PtRh2Ir (space group I4/mmm); DFT (PBEsol); lowest Γ-point phonon frequency excluding acoustic modes (imaginary reported as negative) 129.2 1/cm; ρab (phonon-limited, 300 K) 6.008 μΩ cm; phonon-limited electrical resistivity ρc at 300 K 8.980 μΩ cm; total EPC strength λ 0.352; electron mean free path at 300 K 7.449 nm
RaN2 (space group C2/c); DFT (PBEsol); lowest Γ-point phonon frequency excluding acoustic modes (imaginary reported as negative) 67.47 1/cm
Bi4Ga4HgSe (space group R3m); DFT (PBEsol); lowest Γ-point phonon frequency excluding acoustic modes (imaginary reported as negative) 19.40 1/cm; lattice thermal conductivity κ⊥ (normal to c) at 300 K 2.919 W m-1 K-1
V3Mo2 (space group R-3m); PET-OMat-S (machine-learned potential); lowest Γ-point phonon frequency excluding acoustic modes (imaginary reported as negative) 195.3 1/cm
Ti2CaSrO6 (space group Imm2); HSE03+SOC; lowest Γ-point phonon frequency excluding acoustic modes (imaginary reported as negative) -78.07 1/cm
CuSr6N (space group C2/m), with the lattice vectors of Sr6AuN; r2SCAN meta-GGA; lowest Γ-point phonon frequency excluding acoustic modes (imaginary reported as negative) 50.69 1/cm
InAgSe2 (space group R3m); r2SCAN meta-GGA; lowest Γ-point phonon frequency excluding acoustic modes (imaginary reported as negative) 29.01 1/cm
Mg2CdSe3 (space group Immm); SG4; lowest Γ-point phonon frequency excluding acoustic modes (imaginary reported as negative) 67.65 1/cm
Pb2MgS2Se (space group I4/mmm); DFT (PBEsol); lowest Γ-point phonon frequency excluding acoustic modes (imaginary reported as negative) 36.50 1/cm; absorption edge at α = 10 μm⁻¹ 1.952 eV; reflectance at 589 nm 43.95 %; refractive index n (λ = 589 nm) 4.783; refractive index n (λ = 193 nm) 1.462; optical extinction coefficient at a wavelength of 193 nm 1.801
Cd3Hg2S2Te3 (space group Imm2); DFT (PBEsol); lowest Γ-point phonon frequency excluding acoustic modes (imaginary reported as negative) 13.34 1/cm
InRhHf4 (space group P4/mmm); DFT (PBEsol); lowest Γ-point phonon frequency excluding acoustic modes (imaginary reported as negative) 57.03 1/cm
Ba2PI (space group R-3m); PET-OMat-S (machine-learned potential); lowest Γ-point phonon frequency excluding acoustic modes (imaginary reported as negative) 48.58 1/cm; directionally averaged lattice thermal conductivity κL at 300 K 1.266 W m-1 K-1; lattice thermal conductivity κ⊥ (normal to c) at 300 K 1.491 W m-1 K-1; κL along the c axis at 300 K 0.815 W m-1 K-1; lattice thermal conductivity (κxx + κyy + κzz)/3 at 300 K with one isotope per element 1.268 W m-1 K-1
ZrAgAu4 (space group F-43m); DFT (PBEsol); lowest Γ-point phonon frequency excluding acoustic modes (imaginary reported as negative) -41.00 1/cm
Mn2CoZn (space group P4mm), +1.5% biaxial strain in the (100) plane; r2SCAN meta-GGA; lowest Γ-point phonon frequency excluding acoustic modes (imaginary reported as negative) 155.0 1/cm
Ag2WSe4 (space group I-42m); DFT-LDA; lowest Γ-point phonon frequency excluding acoustic modes (imaginary reported as negative) 48.85 1/cm
PbZnAg2Te4 (space group I-42m), P = 4 GPa; r2SCAN meta-GGA; lowest Γ-point phonon frequency excluding acoustic modes (imaginary reported as negative) 17.42 1/cm